crystal & space group & system & theory & result \\
\hline
hexagonal AuZn$_5$ & P$\bar{6}$2m, hexagonal & under biaxial strain of -1% in the (0001) plane & BEEF-vdW & electronic DOS in a window of about ±0.2 eV centered on the Fermi energy 0.250 states/eV per atom; strain energy E$_s$ 1.318 meV per atom; mean in-plane stress (negative in compression) -1.157 GPa \\
orthorhombic Rh$_2$Pt & Immm, orthorhombic & - & MS1 & electronic DOS in a window of about ±0.2 eV centered on the Fermi energy 1.388 states/eV per atom; Fermi-surface average of v$_F$ 4.469 10⁵ m/s; direction-averaged Drude plasma frequency 8.960 eV; ρ$_{0λ}$ averaged over transport directions 3.624 10⁻¹⁶ Ω m² \\
tetragonal MoCuNi$_2$ & I4/mmm, tetragonal & - & TM & electronic DOS in a window of about ±0.2 eV centered on the Fermi energy 1.133 states/eV per atom; Fermi-surface average of v$_F$ 1.915 10⁵ m/s \\
orthorhombic NbMoSi & Fmmm, orthorhombic & - & DFT (PBEsol) & electronic DOS in a window of about ±0.2 eV centered on the Fermi energy 0.829 states/eV per atom; VRH shear modulus G 111.4 GPa; polycrystalline Young's modulus (Hill) 287.4 GPa; direction-averaged Drude plasma frequency 4.261 eV; ρ$_{0λ}$ averaged over transport directions 10.49 10⁻¹⁶ Ω m²; Poisson's ratio ν$_H$ in the Hill approximation 0.290 \\